Computed values

Calculations on the (110) surface of La5RuSe4 [#87] (13.4 Å thin film) with HSE yield a DOS near E_F (about ±0.2 eV) of 0.347 states/eV per atom.
With MS-B86bl, we obtain for the (001) surface of Pd2Au2Ag3 [C2/m] (12.5 Å film) a DOS near E_F (about ±0.2 eV) of 0.292 states/eV per atom.
Calculations on a thin (100)-oriented layer of Ti7Nb3 (ca. 13 Å thick, in the ordered crystal's own setting) with HISS yield a DOS near E_F (about ±0.2 eV) of 0.910 states/eV per atom.
Calculations on the (100) surface of CuZn3Ga [#63] (8.6 Å thin film) with LDA (remark: doubtful) yield a DOS near E_F (about ±0.2 eV) of 0.314 states/eV per atom.
Calculations on the (001) surface of Ti3Ni2Si4 [C2/m] (20.4 Å film) with v2-sregTM yield a DOS near E_F (about ±0.2 eV) of 0.527 states/eV per atom.
Calculations on the (100) surface of CoNi3Cu2 [#31] (3.7 Å thin film) with HSE yield a DOS near E_F (about ±0.2 eV) of 0.201 states/eV per atom and a highest spin magnetic moment among all atomic sites of 2.217 Bohr magnetons.
Calculations on a thin (110)-oriented layer of PdAuIn2 (~12 Å thick) with HSE (remark: doubtful) yield a DOS near E_F (about ±0.2 eV) of 0.251 states/eV per atom.
Calculations on SrPtZn [#189] with r²SCAN+SOC yield a DOS near E_F (about ±0.2 eV) of 0.260 states/eV per atom.